| crystal | symmetry | theory | direction-averaged hole mass mh (harmonic mean) [m_e] |
|---|---|---|---|
| Pb2Zn3S2Se3 | R3m | SOGGA | 0.519 |